{"compound": "β-SiC", "system": "point defect Ta_C, charge +3, Ta relaxed off the site, like an interstitial beside a vacancy, no free-carrier scattering, 1e20 defects/cm³", "method": "PBEsol (partly with r²SCAN force constants) + T-matrix and Boltzmann transport", "remark": "the same calculation in r2SCAN missed its lab check on dopants that give free carriers; the defect's scattering is probably a little low; may not be converged in the phonon mesh", "lattice thermal conductivity at 200 K [W/(m K)]": 128, "lattice thermal conductivity at 400 K [W/(m K)]": 89.5, "lattice thermal conductivity at 600 K [W/(m K)]": 71.2}